Crystal, Space group, Case, Functional, Remark, Result
3C-SiC, F-43m, "Ag-for-Si substitution (Ag_Si), 3C polytype, charge -2, spin 1/2, about C3v symmetry, nucleus: Ag with 4 C at 2.15 to 2.16 Å, part of the defect, 2.16 Å from the atom with the most spin", DD-PBE0 on HSE06 geometries, -, spin-up minus spin-down electron count in the atom's Voronoi cell 0.187 electrons
GaAs, -, "Be-vacancy pair (Be_Ga–V_As), charge +1, spin 1/2, about Cs symmetry, nucleus: Ga with 3 As at 2.45 to 2.46 Å, with the most spin", r2SCAN on HSE06 geometries, this charge is never the stable one, spin-up minus spin-down electron count in the atom's Voronoi cell 0.399 electrons
rutile TiO2, -, "Mo-for-Ti substitution (Mo_Ti), charge +1, spin 1/2, about Cs symmetry, nucleus: Mo with 6 O at 1.79 to 2.09 Å, part of the defect and with the most spin", PBEsol on HSE06 geometries, its structure isn't quite that of the measured centre, spin-up minus spin-down electron count in the atom's Voronoi cell 0.613 electrons
α-Al2O3, -, "La-vacancy pair (La_Al–V_O), charge +1, spin 1/2, about C1 symmetry, nucleus: La with 10 O at 2.15 to 3.00 Å, part of the defect, 2.99 Å from the atom with the most spin", PBEsol on HSE06 geometries, -, spin-up minus spin-down electron count in the atom's Voronoi cell 0.217 electrons
rutile SnO2, -, "Au-for-Sn substitution (Au_Sn), charge 0, spin 1/2, about C2h symmetry, nucleus: Au with 6 O at 2.01 to 2.20 Å, part of the defect and with the most spin", HSE06, -, spin-up minus spin-down electron count in the atom's Voronoi cell 0.417 electrons; s-orbital spin population in the atom's PAW sphere -0.004 electrons; p-orbital spin population in the atom's PAW sphere -0.011 electrons; d-orbital spin population in the atom's PAW sphere 0.422 electrons
alpha-quartz SiO2, P3221, "Hf on Si's site next to S on O's site, charge +3, spin 1/2, about C1 symmetry, nucleus: Si with 3 O at 1.59 Å and 1 S at 2.34 Å, 2.34 Å from the atom with the most spin", DD-PBE0 on HSE06 geometries, -, spin-up minus spin-down electron count in the atom's Voronoi cell -0.002 electrons
polar orthorhombic HfO2, Pca2_1, "F-F pair (F_O–F_O), charge -1, spin 1/2, on the O site with 3 Hf at a mean 2.10 Å and the O site with 4 Hf at a mean 2.18 Å, about C1 symmetry, nucleus: Hf with 6 O at 2.13 to 2.23 Å and 1 F at 2.30 Å, 3.31 Å from the atom with the most spin", PBEsol on HSE06 geometries, this charge is never the stable one; the electron may be partly the host's own, spin-up minus spin-down electron count in the atom's Voronoi cell 0.088 electrons
baddeleyite (ZrO2), -, "Nb-Si pair (Nb_Zr–Si_Zr), charge 0, spin 1/2, about C1 symmetry, nucleus: Zr with 7 O at 2.03 to 2.36 Å, 3.5 Å from the atom with the most spin", HSE06, -, spin-up minus spin-down electron count in the atom's Voronoi cell 0.004 electrons; s-orbital spin population in the atom's PAW sphere 0.001 electrons; d-orbital spin population in the atom's PAW sphere 0.003 electrons
ordered Hf0.5Zr0.5O2, Pc, "Ti-H pair (Ti_Hf–H_i), polar orthorhombic phase, Hf and Zr in alternate (001) planes, charge -3, spin 1, about C1 symmetry, nucleus: Hf with 7 O at 2.06 to 2.23 Å, 3.47 Å from the atom with the most spin", DD-PBE0 on HSE06 geometries, -, spin-up minus spin-down electron count in the atom's Voronoi cell 0.006 electrons
cubic Y2O3, Ia-3, "Si on Y's site next to a vacancy of O, charge +2, spin 1/2, on the Y site with 6 O at a mean 2.28 Å, about C1 symmetry, nucleus: Y with 5 O at 2.20 to 2.51 Å, 4.01 Å from the atom with the most spin", DD-PBE0 on HSE06 geometries, -, spin-up minus spin-down electron count in the atom's Voronoi cell 0.189 electrons
Ge, -, "Bi–vacancy pair (Bi_Ge–V_Ge), at the measured lattice, charge -2, spin 1/2, about Cs symmetry, nucleus: Ge with 4 Ge at 2.46 to 2.52 Å, 2.52 Å from the atom with the most spin, mean of 2 alike", HSE06, probably depends on the cell's size; sensitive to the k-mesh, spin-up minus spin-down electron count in the atom's Voronoi cell 0.056 electrons; s-orbital spin population in the atom's PAW sphere 0.005 electrons; p-orbital spin population in the atom's PAW sphere 0.028 electrons; d-orbital spin population in the atom's PAW sphere 0.002 electrons
GaN, -, "Fe-N pair (Fe_Ga–N_i), charge 0, spin 2, about Cs symmetry, nucleus: Fe with 5 N at 1.77 to 2.06 Å, part of the defect and with the most spin", DD-PBE0 on HSE06 geometries, -, spin-up minus spin-down electron count in the atom's Voronoi cell 3.388 electrons